DFT results

When SrBi<sub>2</sub> intermetallic (P2<sub>1</sub>/m) is calculated with r²SCAN+rVV10, the elongation ratio of the Wulff shape is 1.06, the degree of flatness of the equilibrium particle shape is 1.06, the Wulff area fraction of the main facet family is 18 %, the weighted surface energy γ̄ (Wulff shape) is 0.583 J m⁻², the formation energy at a particle size of 5 nm is -0.570 eV per atom and the Wadell sphericity of the Wulff polyhedron is 0.95.

When the hafnium nitride Hf<sub>2</sub>N (P4<sub>2</sub>/mnm) is calculated with r²SCAN+rVV10, the elongation ratio of the Wulff shape is 1.05, the degree of flatness of the equilibrium particle shape is 1, the Wulff area fraction of the main facet family is 47 %, the weighted surface energy γ̄ (Wulff shape) is 2.503 J m⁻², the formation energy at a particle size of 5 nm is -1.104 eV per atom and the Wadell sphericity of the Wulff polyhedron is 0.95.

We ran r²SCAN+rVV10 on GeHgSb<sub>2</sub> (I-42d) and found that its elongation ratio of the Wulff shape is 1.01, its degree of flatness of the equilibrium particle shape is 1, its Wulff area fraction of the main facet family is 23 %, its weighted surface energy γ̄ (Wulff shape) is 0.521 J m⁻², its formation energy at a particle size of 5 nm is 0.221 eV per atom and its Wadell sphericity of the Wulff polyhedron is 0.98.

When CsOTe<sub>2</sub>Ti<sub>2</sub> (P4/mmm) is calculated with r²SCAN+rVV10, the elongation ratio of the Wulff shape is 1, the degree of flatness of the equilibrium particle shape is 1.73, the Wulff area fraction of the main facet family is 38 %, the weighted surface energy γ̄ (Wulff shape) is 0.59 J m⁻², the formation energy at a particle size of 5 nm is -1.595 eV per atom and the Wadell sphericity of the Wulff polyhedron is 0.88.

We ran r²SCAN+rVV10 on Cu<sub>2</sub>Ga<sub>2</sub>SeTe<sub>3</sub> (C2) and found that its elongation ratio of the Wulff shape is 1.11 and its degree of flatness of the equilibrium particle shape is 1.023.

We ran r2SCAN on Ga3AlO6 (R-3) and found that its elongation ratio of the Wulff shape is 1, its degree of flatness of the equilibrium particle shape is 1.39, its weighted surface energy γ̄ (Wulff shape) is 1.48 J m⁻² and its formation energy at a particle size of 5 nm is -2.256 eV per atom.

We ran r2SCAN on YCoGe (Pnma) and found that its elongation ratio of the Wulff shape is 1.27, its degree of flatness of the equilibrium particle shape is 1.063, its weighted surface energy γ̄ (Wulff shape) is 1.31 J m⁻², its formation energy at a particle size of 5 nm is -0.441 eV per atom and its Wadell sphericity of the Wulff polyhedron is 0.92.

When Pt2AgIn (P4/mmm) is calculated with r2SCAN, the elongation ratio of the Wulff shape is 1.02, the degree of flatness of the equilibrium particle shape is 1, the Wulff area fraction of the main facet family is 50 %, the weighted surface energy γ̄ (Wulff shape) is 1.318 J m⁻², the formation energy at a particle size of 5 nm is -0.192 eV per atom and the Wadell sphericity of the Wulff polyhedron is 0.95.

We ran r2SCAN on CSi<sub>3</sub> (P-4m2) and found that its elongation ratio of the Wulff shape is 1.05, its degree of flatness of the equilibrium particle shape is 1, its Wulff area fraction of the main facet family is 97 %, its weighted surface energy γ̄ (Wulff shape) is 0.77 J m⁻², its formation energy at a particle size of 5 nm is 0.362 eV per atom and its Wadell sphericity of the Wulff polyhedron is 0.86.

When Pb3Bi2Te2Se4 (R-3m) is calculated with r²SCAN+rVV10, the elongation ratio of the Wulff shape is 1, the degree of flatness of the equilibrium particle shape is 2.83, the Wulff area fraction of the main facet family is 53 %, the weighted surface energy γ̄ (Wulff shape) is 0.27 J m⁻², the formation energy at a particle size of 5 nm is -0.438 eV per atom and the Wadell sphericity of the Wulff polyhedron is 0.74.

We ran r²SCAN+U on the strontium gallium oxide Sr<sub>3</sub>Ga<sub>2</sub>O<sub>6</sub> (I4/mmm) and found that its elongation ratio of the Wulff shape is 1, its degree of flatness of the equilibrium particle shape is 1.16, its Wulff area fraction of the main facet family is 36 %, its weighted surface energy γ̄ (Wulff shape) is 0.91 J m⁻², its formation energy at a particle size of 5 nm is -2.629 eV per atom and its Wadell sphericity of the Wulff polyhedron is 0.915.

We ran r2SCAN on the lanthanum cobalt telluride La<sub>2</sub>Co<sub>2</sub>Te (P6<sub>3</sub>/mmc) and found that its elongation ratio of the Wulff shape is 1, its degree of flatness of the equilibrium particle shape is 1.078, its Wulff area fraction of the main facet family is 54 %, its weighted surface energy γ̄ (Wulff shape) is 0.88 J m⁻², its formation energy at a particle size of 5 nm is -0.526 eV per atom and its Wadell sphericity of the Wulff polyhedron is 0.96.